tetragonal spinel CoMn₂O₄, (110) surface
functional: r2SCAN+U
surface energy per unit area: 1.30 J m-2

Ag₂MgSiSe₃S (space group Cm), (001) surface
functional: DFT-r2SCAN
surface energy per unit area: 0.32 J m-2

Y3Cu2Al7 (space group R-3m), (01-12) surface
functional: DFT-r2SCAN
surface energy per unit area: 1.39 J m-2

Mn₄Co₅Ga (space group R3̄m), (011̄5) surface
functional: DFT-r2SCAN
surface energy per unit area: 2.18 J m-2

Co₂AlSi (space group Fm3̄m), (211) surface
functional: DFT-r2SCAN
surface energy per unit area: 2.39 J m-2

La₂₇WPt₁₇ (space group P1), (011) surface
functional: DFT-r2SCAN
surface energy per unit area: 0.80 J m-2

NbMo (space group Cmmm), (112) surface
functional: DFT-r2SCAN
surface energy per unit area: 2.94 J m-2

TlSc₁₁Al₁₂N₂₄ (space group Pm), (101̄) surface
functional: DFT-r2SCAN
surface energy per unit area: 1.80 J m-2

CuAsO₄ (space group C2/c), (111̄) surface
functional: DFT-r2SCAN
surface energy per unit area: 0.50 J m-2

RhPd₃Si₈ (space group Pm3̄m), (100) surface
functional: DFT-r2SCAN
surface energy per unit area: 1.11 J m-2

Cu2ZnSiSe3S (space group Cm), (001) surface
functional: DFT-r2SCAN
remark: may be polar
surface energy per unit area: 1.04 J m-2

AlHf4N3 (space group P63/mmc), (10-12) surface
functional: r2SCAN+rVV10
surface energy per unit area: 2.40 J m-2

cinnabar-type HgSe (space group P3221), (10-10) surface
functional: r2SCAN+rVV10
surface energy per unit area: 0.32 J m-2

La₆Rh₃Au (space group P2₁/m), (101̄) surface
functional: DFT-r2SCAN
surface energy per unit area: 0.64 J m-2

TaMoN (space group P4/nmm), (001) surface
functional: DFT-PBEsol
surface energy per unit area: 1.51 J m-2

CsCl-type RuGa, (221) surface
functional: r2SCAN+rVV10
surface energy per unit area: 2.50 J m-2